Calculations on Nb2CSb [R-3m] with r2SCAN yield a volume of 16 Å³ per atom. With r²SCAN+SOC, we obtain for a (001) slab of Ti$_{3}$Ta$_{2}$C$_{4}$ [C2/m] (13.0 Å film) (remark: doubtful: it includes the strain energy of another functional's geometry) a surface energy of 2.7 J/m².